DFT results

PtNi3(100) surface [I4/mmm], 9.0 Å film; optB88-vdW (remark: doubtful: it includes the strain energy of another functional's geometry); surface energy: 2.5 J/m2
NaLiMnI4 [I-4]; TASK; hole mass (harmonic mean over directions): 1.456 m_e; largest spin moment on one atom: 4.568 μB
Ga7P4As3 [Cm], Ge incorporated on the As sublattice (Ge_{As}) (site 2 of 3), 1 in 9; PBEsol; substitution energy: 1.2 eV
Mg2ZnO3(010) surface [Ama2], 7.9 Å film; HISS; calculated band gap: 4.7 eV
Cu2SnCl6, nanosheet; PBEsol; electron affinity: 5.2 eV
Sr4PSbCl2 [P2/m]; PET-MAD-S 1.6 (machine-learned potential); elastic Debye temperature: 240.8 K
YPd2Zn4 [P4_2/mnm]; LDA; density of states within about 0.4 eV of the Fermi level: 0.375 states/eV per atom
CaRh3GaGe [P-6m2]; PBEsol; density of states within about 0.4 eV of the Fermi level: 0.509 states/eV per atom
WAlO4 [Cmmm], B incorporated on the O sublattice (B_{O}) (next to 1 Al and 2 W), 12.5% B; r2SCAN; density of states within about 0.4 eV of the Fermi level: 0.271 states/eV per atom
La2ScPd4Si3 [P-4m2]; HSE06; density of states within about 0.4 eV of the Fermi level: 0.487 states/eV per atom
BaCaZn(010) surface [C2/m], 8.9 Å film; r2SCAN+SOC (remark: doubtful: it includes the strain energy of another functional's geometry); surface energy: 0.4 J/m2
In4GeS3(100) surface [I4/mmm], 13.9 Å film; HSE06 (remark: doubtful: it includes the strain energy of another functional's geometry); surface energy: 0.3 J/m2
Bi4SeTe5 [C2/m], (010) surface, 4.3 Å film; r2SCAN; electron affinity: 4.6 eV
UPt [R-3m], (11-20) surface, 5.7 Å film; LDA; density of states within about 0.2 eV of the Fermi level: 2.460 states/eV per atom; spin polarisation near the Fermi level: 20.76 %; largest spin moment on one atom: 1.272 μB
Sr3STeSe [P2/m]; mTASK; hole mass (harmonic mean over directions): 0.579 m_e
germanium selenide (GeSe) [C2/m]; HISS+SOC; calculated band gap: 0.3 eV [measured: GeSe (orthorhombic): band gap 1.2 eV (approximate value)]
Sr2Cu3S3O2 [Imm2]; MACE-MPA-0 (machine-learned potential); highest zone-centre vibration of the computed cell: 365.8 cm⁻¹
VFeNiZn3 [I4/mmm]; r2SCAN (remark: doubtful); volume: 13 Å³/atom
Pd5BiSe2 [I4/mmm], nanosheet, 2 layers; r2SCAN+SOC; work function: 4.8 eV
ZrSn3Te7S [Pm]; rev-vdW-DF2; calculated band gap: 0.0 eV
Fe3Pt4Ni2(100) surface [C2/m], 3.9 Å film; AM05; magnetic moment: 1.4 μB/atom
Mg4CuGa [I422], Cd incorporated on the Mg sublattice (Cd_{Mg}), 1 in 16; r2SCAN+SOC; density of states within about 0.4 eV of the Fermi level: 0.350 states/eV per atom
SrMg2Zn2In2(11-20) surface [R-3m], 9.2 Å film; GAM; work function: 3.6 eV
Mn11FePt4Pd2Ni2 [I4mm]; r2SCAN (remark: doubtful: it relaxed to a cell whose proportions differ from the given one's by over 8%); volume: 14 Å³/atom
Sr2ScSbO6 [I4/m], neutral Sb antisite on the Sr site (Sb_{Sr}), 30-atom cell; MS1; net spin moment of the cell: 1.001 μB; largest spin moment on one atom: 0.375 μB
Mg3Zn2SSe4 [C2]; LDA; energy of mixing from Zn5SSe4 and Mg5SSe4 in the I-4 structure: 11.71 meV/atom
NbMo2ReS8 [Pmm2], F substituting for S (next to 1 Mo and 2 Nb), 1 in 16; HSE12s+SOC; density of states within about 0.4 eV of the Fermi level: 0.214 states/eV per atom
Pt3Ag2 [P-3m1], (10-11) surface, 9.4 Å film; SOGGA; work function: 5.0 eV
Au5Ag [Cmmm], Cu substituting for Ag, 1 in 6; PBEsol; substitution energy: 0.2 eV
Au3SnP7 [P2_1/m], Al incorporated on the Sn sublattice (Al_{Sn}), 1 in 4; PBEsol; density of states within about 0.4 eV of the Fermi level: 0.120 states/eV per atom
ordered AlP0.5As0.5 [I-42d]; PBEsol (remark: doubtful); electron effective mass: 0.31 m_e
In3GaTe3Se, nanosheet; SevenNet-l3i5+D3(BJ) (machine-learned potential); energy of mixing from In3GaSe4 and In3GaTe4 as such sheets: 12.71 meV/atom